DFT (r2SCAN) gives Fe3Ba2As4 (space group Ibam) a density of 5.77 g/cm^3, an E_hull (compound itself excluded from the hull) of 45 meV per atom, an atomization energy per atom of 3.97 eV per atom and a Fermi-level density of states of 0.04 per eV per atom.
DFT-PBE gives Al2ScYO6 (space group Pmc21) a density of 4.71 g/cm^3, an E_hull (compound itself excluded from the hull) of 54 meV per atom and an atomization energy per atom of 6.64 eV per atom.
r²SCAN+rVV10 predicts that Nd2SrSe4 (space group I-42d) has a density of 6.30 g/cm^3 and an E_hull (compound itself excluded from the hull) of -3 meV per atom.
DFT (r2SCAN) gives KVO3 (space group C2/m) (no spin) a density of 2.91 g/cm^3 and an atomization energy per atom of 5.31 eV per atom. In the lab, KVO3 (orthorhombic, Pbcm) shows a density of 2.848 g/cm³ (calculated from measured cell, X-ray density).